MgCdTe2 (P1) by M06 → computed widest gap near the Fermi level 2.776 eV, computed gap between filled and empty levels 2.776 eV